Computed values

Task: estimate the optB88-vdW//r2SCAN+rVV10 result for the reaction C4H11O3Si* + H2 → Si(nBu)(OH)3 + H* at a full inhibitor layer of butyltrihydroxysilane (bound by Si(nBu)(OH)3 → SiC4H11O3* + ½ H2; 5.4 per nm²) on bare W(110) (1.48 nm² cell) (remark: r2SCAN+rVV10 missed its lab check on layers' densities and losses; a higher saddle may lie on the way).
Answer: ΔETS (vs. separated reactants) 1.58 eV and largest barrier from any local minimum along the path 1.54 eV

Task: estimate the optB88-vdW//r2SCAN+rVV10 result for the reaction O-[C3H9Si]* + Hf(NMe2)4 → O-Hf(NMe2)3* + [C3H9Si]NMe2 (Hf(NMe2)4 = tetrakis(dimethylamido)hafnium) at a full inhibitor layer of (dimethylamino)trimethylsilane (bound by SiMe3(NMe2) + H* → SiC3H9* + C2H7N; 3.1 per nm²) on (-111) facet of monoclinic HfO2 bearing 2.3 terminal and 2.3 bridging hydroxyl (OH) groups per square nanometer (1.31 nm² periodic slab model) (remark: not checked against measurements; from a constrained structure, not a true saddle).
Answer: ΔETS (vs. separated reactants) 2.69 eV and Ea from the adsorbed state 3.59 eV

Task: estimate the rev-vdW-DF2//r2SCAN+rVV10 result for the reaction [C6H6N]* + Ir(MeCp)(chd) → MeCp* + [C6H6N]Ir(chd) (Ir(MeCp)(chd) = (1,3-cyclohexadiene)(methylcyclopentadienyl)iridium) at a full inhibitor layer of aniline (bound by aniline → C6H6N* + ½ H2; 5.4 per nm²), less one molecule per cell, on clean (111) facet of Cu (1.48 nm² periodic slab model) (remark: not checked against measurements; an inhibitor lifts off the surface, over an unknown barrier; from a constrained structure, not a true saddle; includes a rearrangement of the surface; the products lie above the transition state; the top may be a constrained point on the way into the layer).
Answer: ΔETS (vs. separated reactants) 1.85 eV

Q: What does r2SCAN+rVV10 give for the reaction [C8H11O2Si]* + Mo(CO)6 → [C8H11O2Si]Mo(CO)5* + CO at a full inhibitor layer of trimethoxy(phenyl)silane (bound by SiPh(OMe)3 + H* → SiC8H11O2* + CH4O; 1.8 per nm²) on a-Al2O3 with an OH site density of 7.2 sites/nm² (1.11 nm² periodic slab model) (remark: not checked against measurements; one patch of a glass that a learned potential made; the slab has a lower form)?
A: The ΔETS (vs. separated reactants) is 0.70 eV, the Ea from the adsorbed state is 1.31 eV, the final-state energy with products adsorbed, relative to reactants at infinite separation is 0.23 eV and the reaction energy between isolated reactants and isolated products is 0.32 eV.